DFT results

According to HSE06+BSE, ordered Ba0.5Sr0.5CdOS [P3m1] has a refractive index at 589 nm with excitons of 2.500.
In experiments on ZnSiN2 (Pna21), the refractive index is 2.205 (film, at 676.4 nm, along c, TE max guided mode, assumed to be n_z). At the HSE06+BSE level, wurtzite-derived ZnSiN2 ([001]–[100] shear strain: +3.6%) shows a refractive index at 589 nm with excitons of 2.302.